First-principles data

formula, case, method, remark, result
GeO2 film on the Ge(001) substrate in model 2, "Ge dangling bond (backed by two O and one Ge) (charge -1; 1.5 Å into the amorphous GeO2 from the interface; nearest its centre are Ge at 0.0 Å, O at 1.8 Å and O at 1.8 Å) in a stack", PBEsol on HSE06 geometries, atoms' shifts narrowly missed their lab check; one small model of the interface, "initial-state Ge 2p binding-energy shift caused by the defect (one atom 3.3 Å from the defect's centre) -0.36 eV; initial-state O 1s binding-energy shift caused by the defect (one atom 3.3 Å from the defect's centre) -0.16 eV; initial-state O 1s binding-energy shift caused by the defect (one atom 3.5 Å from the defect's centre) -0.26 eV; initial-state O 1s binding-energy shift caused by the defect (one atom 3.6 Å from the defect's centre) -0.25 eV; initial-state O 1s binding-energy shift caused by the defect (one atom 3.7 Å from the defect's centre) -0.42 eV; initial-state O 1s binding-energy shift caused by the defect (one atom 3.8 Å from the defect's centre, the lower in value of 2 sorts there) -0.32 eV"
gas-phase dissociative ionization e⁻ + SiH3(tBu) → SiH2(tBu) + H⁺ + 2 e⁻, -, ωB97M-V//ωB97X-D3(BJ), not checked against measurements, thermochemical threshold energy at 0 K 17.42 eV
the gas-phase reaction Sr(C5Me5)2 + NH3 → Sr(C5Me5)(NH2) + C5Me5H, -, PBE0-D3(BJ), not checked against measurements; the saddle lies below the separated products; the barrier from the reactants' complex may be much higher, "activation enthalpy at 298 K (one step, from separated reactants) 57.4 kJ/mol; activation entropy at 298 K and 1 bar (one step, from separated reactants) -153 J/(mol K)"
"single Ag atom on Se-deficient freestanding monolayer 1T-HfSe2, one Se atom removed from the top surface", at the transition state for crossing the sheet, r2SCAN+rVV10, the spin state depends on the k-mesh, Hirshfeld moment of Ag 0.15 μB; net spin moment 1 μB
heavily doped Si (Fd-3m) with Sb substituting for 1.56% of the host atoms (7.7×10²⁰ cm⁻³), "neutral dopants arranged periodically, fixed undoped r2SCAN cell, without spin-orbit interaction", TASK on r2SCAN geometries, the same calculation in HSE06 missed its lab check, calculated change in the band gap on doping (between the host-like band edges) -0.032 eV
gaseous Sn(CH2SiMe3)Cl3⁻, "doublet, anion of: trichloro(trimethylsilylmethyl)tin", ωB97X-D3(BJ), -, lowest Hirshfeld spin population on one Cl atom 0.06; highest Hirshfeld spin population on one Cl atom 0.17
interstitial H at the metastable form of the coincidence interface of Si-terminated NiSi2(111) with N-terminated TiN(111), "lowest-energy interstitial position, area per solute 0.88 nm², commensurate at 7:12 surface cells, twist angle of 10.9°, in-plane strains of -2.8% and -2.8% in TiN", r²SCAN, "not checked against measurements; an idealized interface, with no sites tried inside the TiN; the clean interface may be only metastable", segregation energy from an interstitial site in bulk NiSi2 (negative if bound) -1.72 eV
HfO2 glass, "reaction Hf-O + NH3 → Hf-NH2 + H-O of one molecule with one Hf-O bond, for one representative 2.04 Å Hf–O bond, attacked Hf coordinated by 6 O, leaving O by 3 Hf, at 103° and 140° to the breaking bond", r2SCAN+rVV10, this method missed its lab check on reaction energies; a learned potential made the glass; other bonds change too; the search is unsure in glasses with a metal; the attacked bond doesn't fully break; counted from a lower form of the glass, "reaction energy (from the free gas and the empty glass, negative if favourable) 1.51 eV"